Simulation summary

Ag$_{6}$Au$_{2}$Mn in C2/m, (001) facet, 18.1 Å thick film / DFT-PBEsol / E$_{vac}$ − E$_{F}$ 4.5 eV